Compound & Symmetry & measured & Method & Result \\
\hline
LiBF$_{4}$ & I$\bar{4}$ & LiBF4 (orthorhombic): formation enthalpy -3.241 eV/atom (298.15 K) & PBE0 & E$_{form}$ -3.13 eV per atom \\
Co5F14 & P-1 & - & r²SCAN+U & largest atom-resolved magnetic moment 3.09 Bohr magnetons; net magnetization 0.15 T; min(E$_{non}$-FM) − E$_{FM}$ -83 meV per magnetic atom \\
OsLa$_{5}$S$_{3}$Cl & R3m & - & HSE06 & computed band gap 0.00 eV \\
OsIrB2 & Imm2 & - & r2SCAN & atomic volume 10.5 Å3/atom \\